* Ti (P63/mmc), open step along [1-100] on the (0001) surface, unreconstructed, one layer high, from the vicinal (1 1 -2 11) surface with terraces 8.0 Å wide, mean of two alternating steps, mean over the Ti atoms with 8 neighbours within 3.41 Å: DFT-PBEsol outward displacement from the bulk site (normal to the vicinal surface) -0.21 Å, mean change in its bond lengths from the bulk -2.0 %, centre of its occupied d states (relative to the Fermi level) -1.06 eV
* an O vacancy near the interface of Si2N2O on Si(001), 1.9 Å into the amorphous Si2N2O from interface 1, at a site bonded to 2 Si: DFT-HSE06 (remark: one site in one model; this method missed its lab check) effective correlation energy U (charge +1) -2.55 eV
* surface reaction Mo(C$_{6}$H$_{6}$)(CO)$_{3}$(ads) → Mo(C$_{6}$H$_{6}$)(CO)$_{2}$(ads) + CO(ads) on Mo(110) at an initial CO coverage of 9.1 nm⁻², 1.75 nm² cell: harmonic transition-state theory on optB88-vdW//rev-vdW-DF2 (remark: the same calculation in rev-vdW-DF2 missed its lab check on clean surfaces' barriers; the barrier may be too high, as the path starts above the reactants' lowest state; may be too fast, as any rise to the separated fragments isn't counted) log10 of the forward rate constant in s⁻¹ (200 °C) -6.5, log10 of the forward rate constant in s⁻¹ (300 °C) -2.9, log10 of the forward rate constant in s⁻¹ (400 °C) -0.4
* SiO$_{2}$/Si(001) interface, O atom (bonded to 2 Si at 1.64 to 1.65 Å with an angle of 136°; 3.5 Å from the defect's centre; 0.2 Å into the amorphous SiO2 from the interface) at a Si dangling bond (backed by three Si, a centre of the Pb family) (charge -1; 0.8 Å into the Si from the interface) in a stack: HSE06 ΔSCF (remark: atoms' shifts narrowly missed their lab check; one small model of the interface) core-level O 1s binding-energy shift (relative to the mean line inside the amorphous SiO2 without the defect) -1.69 eV
* SiO$_{2}$/GaN structure with polar interfaces, O atom (bonded to 2 Si at 1.56 to 1.71 Å with an angle of 144°; 2.3 Å from the defect's centre; 4.7 Å into the amorphous SiO2 from the interface at the N face (000-1) of GaN) at an O vacancy (charge +2; 4.1 Å into the amorphous SiO2 from the interface at the N face (000-1) of GaN) in a stack: r2SCAN ΔSCF on HSE06 geometries (remark: atoms' shifts narrowly missed their lab check; one small model of the interface; a final state kept from drawing electrons into an empty level) core-level O 1s binding-energy shift (relative to the same atom without the defect) 2.96 eV
* Nb (Im-3m, #229), freestanding 1.82-nm-thick (111)-oriented thin film, 19 atomic layers: RPBE on rescaled r2SCAN geometries (remark: this method missed its lab check on elements' work functions) work function 3.66 eV
* α-cristobalite SiO2(101) with 4.9 single silanols per nm², band of the bend of OH bonded to Si (mixed with the Si-O stretch of OH bonded to Si; motion of the slab's own bonds; 4 modes per cell) at the reacting site before the step O-H* + MoOCl4 → O-MoOCl3* + HCl, 1.6 nm² cell: r2SCAN+rVV10 (remark: not checked against measurements) infrared intensity (per cell, field normal to the surface) 6.5 km/mol
* hydroxylated wurtzite ZnO(10-10) bearing terminal OH, bridging OH and H$_{2}$O at 3.0, 3.0 and 3.0 per nm² respectively, surface Zn atom (bonded to 4 O, and to O of the adsorbate; 1.3 Å below the adsorbate-free surface's top heavy atom) beside reacted hexafluoroacetylacetone (enol) (split into C5HF6O2 (on Zn) and H (on O)), coverage 0.75 per nm²: HSE06 ΔSCF on r2SCAN+rVV10 geometries (remark: its lab check passed, but had no case like this; its calibration, in a metal, may not carry over; other products may be lower) core-level Zn 2p3/2 binding energy (from the vacuum level of the adsorbate-free surface, calibrated to one measured line) 1026.21 eV
* amorphous 1:4:1 indium-gallium-zinc oxide, O atom (neighbours Ga at 1.82 Å (which has 3 O), Ga at 1.84 Å (4 O); 2.78 Å from the defect) at an O vacancy (charge 0; the missing O was bonded to 1 In and 2 Ga; nearest metals Ga at 1.6 Å, Ga at 1.7 Å, In at 2.0 Å, Ga at 3.0 Å and Ga at 3.3 Å), 1 eV broadening, energy scale calibrated to ZnO's measured peak: LAK with a full core hole on r2SCAN geometries (remark: such values missed their lab check; a learned potential made the glass) onset of the O K-edge absorption (where the cross-section reaches 0.25 Mb) 531.30 eV, centroid of the O K-edge absorption (over 528 to 548 eV) 538.38 eV, peak energy of the O K-edge absorption (1st of 5 peaks) 532.3 eV, peak energy of the O K-edge absorption (2nd of 5 peaks) 535.4 eV, peak energy of the O K-edge absorption (3rd of 5 peaks) 537.4 eV, peak energy of the O K-edge absorption (4th of 5 peaks) 541.5 eV
* Ga-Zn-O in the amorphous phase (Ga:Zn at. ratio 5:1), H atom (of a hydroxyl; nearest O at 0.981 and 2.06 Å; its O has Ga at 1.84 Å (which has 4 O), Zn at 2.08 Å (4 O)) at interstitial H (charge +1; as a hydroxyl; nearest metals Ga at 2.4 Å, Zn at 2.5 Å, Ga at 3.0 Å, Ga at 3.1 Å and Ga at 3.2 Å): LAK on r2SCAN geometries (remark: such values missed their lab check, which had only other elements; a learned potential made the glass) quadrupole coupling C_Q of ²H 0.250 MHz, field-gradient asymmetry η 0.05
* amorphous In-Ga-Zn oxide (In:Ga:Zn = 3:2:1), O atom (bonded to 2 In, 1 Ga and 1 Zn; 3.12 Å from the defect) at interstitial H (charge -1; as a hydroxyl; nearest metals Zn at 2.4 Å, Zn at 2.6 Å, Ga at 2.7 Å, In at 2.7 Å and In at 3.0 Å): LAK on r2SCAN geometries (remark: such values missed their lab check; a learned potential made the glass; metals trap two of the electrons, and in HSE06 such forms are almost never as stable as charge +1; includes a lasting rearrangement of the glass) quadrupole coupling C_Q of ¹⁷O 2.70 MHz
* bare (110) surface of RuO$_{2}$, ordered monolayer of the sulfonic acid C8H18O3S (R-SO3H → RSO3* + H*, R = octyl, H* on a surface anion), 3.4 molecules per nm², 2 per cell: r2SCAN+rVV10 on rev-vdW-DF2 geometries (remark: this kind of calculation missed its lab check; r2SCAN+rVV10's magnetism here may be an artefact; such changes were mostly too negative; without spin, though the layer may be magnetic) change in work function on coating 0.02 eV
* SiClN(CH$_{3}$)$_{2}$* → SiN(CH$_{3}$)$_{2}$* + Cl* on the Sc/Si-terminated ScSi(010) surface (lattice constants c < a < b): RPBE//rev-vdW-DF2 (remark: not checked against measurements) reaction energy (each species adsorbed separately) -1.57 eV
* amorphous 2:1:2 indium-gallium-zinc oxide, O atom (bonded to 3 In at 2.10 to 2.18 Å), defect-free, quenched sample 5: HSE06 on r2SCAN geometries (remark: such values missed their lab check; a learned potential made the glass) quadrupole coupling C_Q of ¹⁷O 4.24 MHz
* Ru (P6$_{3}$/mmc, #194), interstitial C paired with Si substituting for Ru, 96-site supercell: DFT-r2SCAN Si-C distance (in the most stable configuration found) 4.50 Å
* Si dangling bond back-bonded to two C and one O near the SiO$_{2}$/3C-SiC(001) interface, 0.7 Å into the 3C-SiC from interface 1, total charge 0, reaction: Si• + H2 → Si-H + H: RPBE (remark: one path at one site in one model; the same calculation in HSE06 missed its lab check) energy of the initial state relative to the neutral dangling bond alone and H2 in the gas 0.66 eV, energy of the transition state relative to the neutral dangling bond alone and H2 in the gas 1.51 eV, reaction energy from separated reactants to separated products 1.11 eV
* amorphous 2:1:3 indium-gallium-zinc oxide, O atom (bonded to 2 In and 2 Zn; 3.49 Å from the defect) at an O vacancy (charge 0; the missing O was bonded to 2 In, 1 Ga and 1 Zn; nearest metals In at 2.3 Å, In at 2.4 Å, Zn at 2.5 Å, Ga at 3.0 Å and Zn at 3.2 Å): DFT-r2SCAN (remark: such values missed their lab check; a learned potential made the glass) quadrupole coupling C_Q of ¹⁷O -2.63 MHz, field-gradient asymmetry η 0.36
* insertion channel of the gas-phase SiCl$_{2}$ + Pt(CH$_{3}$)$_{2}$(CO)$_{2}$ reaction leading to Pt(SiCl$_{2}$CH$_{3}$)(CH$_{3}$)(CO)$_{2}$: PW6B95-D3(BJ)//ωB97X-D3(BJ) (remark: the same calculation in ωB97M-V missed its lab check on activation energies) activation enthalpy at 298 K (from separated reactants, singlet path) -17.6 kJ/mol
* β-Si$_{3}$N$_{4}$ (0001) facet functionalized with OH at 6.0/nm² and NH at 6.0/nm², Cl atom (bonded to Si; accepting 2 H bonds from O) of intact adsorbed Si2Cl6, coverage 0.67 per nm²: r2SCAN ΔSCF on r2SCAN+rVV10 geometries (remark: its lab check passed, but had no case like this; the surface is metastable, as it has a lower form; partly dissociated, with a bond stretched by over 18%; a bond of the surface opens) core-level Cl 2p3/2 binding energy (from the vacuum level of the adsorbate-free surface, calibrated to one measured line) 203.77 eV
* (Sc,V)-codoped HfO$_{2}$ in the non-polar Pbcn phase, with Sc on 9.38% and V on 9.38% of cation sites, stress-free, one quasi-random Hf26Sc3V3O64 cell: DFT-PBEsol (remark: not checked against measurements) energy relative to the polar Pca21 phase 23.3 meV per formula unit
* amorphous 2:3:1 indium-gallium-zinc oxide, In atom (neighbours O at 2.10, 2.13, 2.13 and 2.16 Å; H at 1.89 Å; nearest metal In at 3.25 Å; 1.89 Å from the defect) at an O vacancy holding one H (charge -1; as H on metal; the missing O was bonded to 3 In; nearest metals In at 1.8 Å, In at 2.3 Å, In at 2.5 Å, Zn at 2.9 Å and Ga at 3.0 Å): HSE06 on r2SCAN geometries (remark: such values missed their lab check, which had only other elements; a learned potential made the glass; metals trap two of the electrons, and in HSE06 such forms are almost never as stable as charge +1) quadrupole coupling C_Q of ¹¹⁵In 198 MHz, field-gradient asymmetry η 0.45
* rutile GeO2 (P42/mnm), Fe on Ge's site, charge 0, spin 1, about D2h symmetry, nucleus: Fe with 6 O at 1.87 to 1.88 Å, part of the defect and with the most spin: PBEsol on HSE06 geometries net spin on the atom (in its Voronoi cell) 1.631 electrons
* O_i near the a-HfO$_{2}$/a-Al$_{2}$O$_{3}$ interface, 1.8 Å into the amorphous HfO2 from interface 1, bonded to 2 Al + 1 O at charge +2, bonded to 4 Al at charge -2: DFT-r2SCAN (remark: one site in one model; shallow levels aren't counted; the defect moves or rebonds away from this site; its depth differs with its charge) stable charge with the Fermi level at the VBM of amorphous HfO2 0.00 e, stable charge with the Fermi level at the CBM of amorphous HfO2 -2 e
* sublimation 1/2 Sr2(iPr-guan)4(s) → SrC18H40N6(g), molecular crystal, space group P-1, 2 formula units per primitive cell: r2SCAN-D4//rev-vdW-DF2 (remark: the same calculation in rev-vdW-DF2 missed its lab check on differences between like compounds) static sublimation energy (no vibrations) 192.5 kJ/mol, sublimation enthalpy at 298 K (estimated as the static energy minus 2RT) 187.6 kJ/mol
* bixbyite In$_{2}$O$_{3}$, Ge-Zn pair ($\mathrm{Ge_{In}}$–$\mathrm{Zn_{In}}$), charge 0, on the In site with 6 O at 2.18 Å and the In site with 6 O at 2.13 to 2.23 Å, atom: Ge with 6 O at 1.88 to 2.00 Å, part of the defect: DFT-r2SCAN Bader charge of Ge (ground state) 2.46 e
* [Sn(C$_{2}$O$_{4}$)(H$_{2}$O)$_{2}$] = [Sn(C$_{2}$O$_{4}$)(OH)]⁻ + H$_{2}$O + H⁺ in water, ligand, in any protonation state: oxalate: PBE0-D3(BJ)/SMD//B3LYP-D4 with no outer waters and a literature proton hydration energy (remark: the same calculation in ωB97M-V/SMD missed its lab check; the method's mean absolute error on like measurements is 4.1 log units) pKa at 25 °C 4.3
* BAs (F-43m, #216), substitutional C on the As site at the B-core 90° Shockley partial, Burgers vector 1/6⟨112⟩, line along ⟨110⟩, glide plane (111), core structure: glide set, with the double-period reconstruction, one defect per 13.5 Å of line: DFT-r2SCAN (remark: this method missed its lab check in Si; the clean dislocation would itself be charged; includes the potential of a charged line, which depends on the cell) binding energy to the dislocation (positive if they attract, charge -1) 0.39 eV
* tantalum nitride (Ta$_{4}$N$_{5}$) (I4/m, #87), Ni dopant on a Ta site ($\mathrm{Ni_{Ta}}$), rich limits set by the pure elements or spontaneous vacancies, ignoring other compounds: DFT-r2SCAN (remark: not checked against measurements) solution energy (Ta-rich, Ni from bulk Ni) 3.01 eV, solution energy (N-rich, Ni from bulk Ni) 1.05 eV
* (Zn, Ta) co-doped anatase TiO$_{2}$ (1 Zn_Ti + 2 Ta_Ti in 16 f.u.), lowest arrangement found, stress-free, space group P-4m2, the ideal anatase cell's axes a ≤ b: PBEsol on r2SCAN+rVV10 geometries (remark: not checked against measurements) mean Born effective charge of Ta along a 6.54 e, mean Born effective charge of Ta along b 6.54 e, mean Born effective charge of Ta along c 6.78 e, mean Born effective charge of O along a -3.15 e, mean Born effective charge of O along b -3.15 e, mean Born effective charge of O along c -2.74 e
* YAG (Y$_{3}$Al$_{5}$O$_{12}$), Cu dopant on an Y site ($\mathrm{Cu_{Y}}$): DFT-r2SCAN (remark: the spin is unsure; this charge state isn't settled) local moment on the Cu atom (charge -1, in its PAW sphere) 0.64 μB
* reaction Rh(acac)(cod)* → Rh(cyclo[CH2CH2CHCHCH2CHCHCH])(acac)* + H* on Rh(211) precovered with 11.2 B per nm², 1.78 nm² cell, acac: acetylacetonate, cod: 1,5-cyclooctadiene: r2SCAN+rVV10//rev-vdW-DF2 (remark: the same calculation in rev-vdW-DF2 missed its lab check on clean surfaces' barriers; the barrier may be far too high, as the path may not begin at the reactant's lowest pose; the clean surface was searched harder than the layer; the slab's lower magnetic state isn't used; it binds differently on the clean surface) energy of the transition state less that on the clean surface, both relative to the gas 1.21 eV
* In-Zn-O in the amorphous phase (In:Zn at. ratio 1:3), Zn atom (bonded to 4 O; 3.97 Å from the defect) at interstitial H (charge +1; as a hydroxyl; nearest metals Zn at 2.4 Å, Zn at 2.5 Å, Zn at 2.7 Å, In at 2.8 Å and Zn at 3.0 Å): LAK on r2SCAN geometries (remark: such values missed their lab check; a learned potential made the glass) quadrupole coupling C_Q of ⁶⁷Zn -21.5 MHz